r²SCAN+D3(BJ) predicts that an isolated sheet of Nb2MoTe6 [C2/m, No. 12] (2 ML) has a cleavage energy of 0.46 J/m2.
B3LYP predicts that disodium tellurite [P21/c, No. 14] has a theoretical widest gap near the Fermi level of 4.999 eV and a theoretical gap between filled and empty levels of 4.999 eV.
PBEsol gives Ca5Pd4Au [P4/mmm, No. 123] (remark: without LO-TO splitting) a highest zone-center phonon frequency of 242 cm-1.
r²SCAN+rVV10 gives a neutral iodine vacancy defect in Cs2ZrBr5I [I4mm, No. 107] (simulation box of 36 atoms) a net spin moment of the cell of 1 μB and a largest spin moment on one atom of 0.386 μB.
HSE06 gives a (110) slab of MoGaO4 [I41md, No. 109] (4.6 Å slab) a theoretical band gap of 1.24 eV.
PBEsol predicts that CsAgRuBr6 [P312, No. 149] has a formation energy of -0.74 eV/atom.
DD-r²SCANH gives bromine-site sulfur (site 2 of 2) in Cs4HClBr2 [P2/m, No. 10] (1 in every 8 substituted) (remark: doubtful) a theoretical widest gap near the Fermi level of 3.409 eV.
HSE06 gives a neutral scandium vacancy defect (8-fold site) in Sc3Rh4Ga [R-3m, No. 166] (pure-element reservoirs, 32-atom supercell) (remark: doubtful: it includes the strain energy of another functional's geometry) a formation energy of 3.91 eV.
PBEsol gives a (10-10) slab of Ti3TaSn2 [P-3m1, No. 164] (8.1 Å slab) a work function of 4.24 eV.
r²SCAN predicts that the (10-10) surface of Ca3Mg3In2Ga [P-62m] (20.6 Å film) has a mean distance to the nearest neighbour of 3.015 Å, a distance between the film's outermost nuclei of 19.24 Å and a shortest distance between two atoms of 2.813 Å.
r²SCAN+D3(BJ) predicts that an isolated sheet of Bi3Se4 [R-3m, No. 166] (layer count 1) has a density of states within about 0.2 eV of the Fermi level of 0.336 states/eV per atom.
HSE06 predicts that MgPb3S2Se2 [R3m, No. 160] has a theoretical widest gap near the Fermi level of 0.776 eV and a theoretical gap between filled and empty levels of 0.776 eV.
GW (G₀W₀@r²SCAN) gives HfSiO4 [I41/amd] a theoretical widest gap near the Fermi level of 7.796 eV and a theoretical gap between filled and empty levels of 7.796 eV. Experiment gives HfSiO4 (amorphous) a band gap of 6.0 eV.
HSE06 predicts that silicon-site germanium in Ag2ZnSiTe4 [I-42m, No. 121] (1 in every 5 substituted) (remark: doubtful: it includes the strain energy of another functional's geometry) has a substitution energy of 0.07 eV.
r²SCAN gives the (10-11) surface of Sc4S [R-3m] (5.8 Å film) (remark: doubtful: the cells may differ in a second way, such as a distortion that only some of them made, so their differences needn't come from the stated change) a work function of 3.40 eV.
HSEsol gives the (10-10) surface of Sc3PtGa5 [P-62m] (17.2 Å film) a density of states within about 0.2 eV of the Fermi level of 0.307 states/eV per atom.
r²SCAN gives OsGa2 [Fddd] a theoretical widest gap near the Fermi level of 0.915 eV and a theoretical gap between filled and empty levels of 0.915 eV.
LDA gives a (010) thin film of SrLa5Ag6 (approximately 8 Å thick, {110} in cubic notation, with gold replacing the outermost silver) a work function of 3.19 eV.
PBEsol gives a (001) slab of CoNiSi [Pnma, No. 62] (7.0 Å slab) a mean distance to the nearest neighbour of 2.262 Å, a distance between the film's outermost nuclei of 5.819 Å and a shortest distance between two atoms of 2.190 Å.
PBEsol predicts that beta1-potassium hexafluorouranate(IV) has a lattice constant a of 6.545 Å, a lattice constant c of 3.683 Å, a density of 5.228 g/cm³, a mean distance to the nearest neighbour of 2.367 Å and a shortest distance between two atoms of 2.251 Å. Experiment gives it a = 6.54, c = 3.78 Å (β1) and a density of 5.123 g/cm³ (β1, single crystal, calculated from X-ray cell, X-ray diffraction).
HSE06 predicts that a (010) slab of SrCuInSe3 [P21/m, No. 11] (8.1 Å slab) has a theoretical band gap of 2.26 eV.
r²SCAN gives a (110) slab of Cs2Pd3S4 [Fmmm, No. 69] (5.4 Å slab) a surface energy of 0.69 J/m2.
r²SCAN+D3(BJ) gives a neutral hafnium-on-zirconium antisite (site 2 of 2) in Hf2Zr2TiS10 [Cm, No. 8] (simulation box of 30 atoms) a mean outward shift of the defect site's first shell of neighbours of -0.024 Å and a largest shift of a host atom of 0.027 Å.
HSE06 predicts that a neutral tin-on-silicon antisite (site 3 of 3) in ordered Sn0.25Si0.25Ge0.5 [Pmm2, No. 25] (pure-element reservoirs, 32-atom supercell) (remark: doubtful: it includes the strain energy of another functional's geometry) has a formation energy of -0.10 eV.
r²SCAN predicts that Cs2In2As2O [C2/m, No. 12] has a shear modulus (Hill average) of 17.04 GPa, a Young's modulus (Hill average) of 41.34 GPa, a Poisson's ratio (Hill average) of 0.213, a longitudinal speed of sound in a polycrystal of 3.001 km/s, a transverse speed of sound in a polycrystal of 1.812 km/s and an elastic Debye temperature of 191.4 K.
PBEsol predicts that a (001) slab of Au2Cu3Al2 [C2/m, No. 12] (18.9 Å slab) has a surface energy of 1.33 J/m2.
HSE06 gives a (10-10) slab of CdSn3Se4 [R-3m, No. 166] (4.8 Å slab) an electron affinity of 3.89 eV.
v2-sregTM predicts that a neutral native iron interstitial in LaFeSi3 [I4mm, No. 107] (simulation box of 25 atoms) (remark: doubtful: the average over energy may be far from the value at the Fermi level itself, and can even change the other way) has a density of states within about 0.4 eV of the Fermi level of 0.494 states/eV per atom.
PET-OMat-S (machine-learned potential) gives a neutral aluminum-on-antimony antisite (site 2 of 2) in ordered AlP0.4Sb0.6 [I-4m2, No. 119] (pure-element reservoirs, 50-atom supercell) a formation energy of 2.26 eV.
HSE06 gives Ag substituting for Ni (next to 6 Au, 2 In and 3 Ni) in Ni2AuIn2 [P3m1] (1 in 12) a density of states within about 0.4 eV of the Fermi level of 0.374 states/eV per atom.
HISS+SOC predicts that WGeAs [C2/m, No. 12] has a theoretical band gap of 0.00 eV.
r²SCAN gives a neutral H interstitial in AgGeAsO5 [C2/c] (32-atom cell, from the pure elements) a formation energy of 0.97 eV.